Calculated properties

r2SCAN meta-GGA run on NaBi2TaO6 (111) surface in Pa-3 (remark: perhaps lowered by a distortion) finished: specific surface energy = 0.76 J m⁻²
phonons at Γ and the response to a field (r2SCAN) run on Sr3BN3 in P4/mmm, temperature: 900, bands: hse06, carriers: electrons, doping: 19 finished: ε_static as supplied to AMSET = 19.4, effective polar phonon frequency in energy units = 48 meV
r2SCAN meta-GGA run on β-HfB2O5 finished: orientationally averaged coefficient of linear thermal expansion αL at 300 K from fully quasiharmonic r²SCAN calculations = 4.5 ×10⁻⁶ K⁻¹, proportion of the positive part of the thermal expansion coefficient α at 300 K cancelled by phonons with Grüneisen parameter γ < 0, from the r2SCAN functional = 0.00 %
r2SCAN meta-GGA run on NaCd14In in Amm2 finished: net spin moment = 0.00 μB/atom
HSE06 hybrid DFT run on Ca2TaNbO4F2 in Pma2, temperature: 300 finished: lattice thermal conductivity along the c axis at 300 K (BTE, HSE06) = 15.13 W/(m·K)
r2SCAN meta-GGA run on HfZrRuTe in P4/nmm finished: maximum magnetic moment on an individual atom = 0.68 Bohr magnetons, saturation magnetization = 0.09 T, spin polarization ratio at the Fermi energy (absolute value) = 10 %, E(lowest non-FM order) − E(FM) = 7 meV per magnetic atom
r2SCAN meta-GGA run on Cr2SiO5 in P-1 finished: first-step gravimetric water uptake from ice, relative to the starting solid = 8.5 %
r2SCAN+U run on Cu3V2O8 in P2_1/c (remark: without LO-TO splitting) finished: maximum zone-center phonon frequency (no LO-TO splitting) = 913 cm-1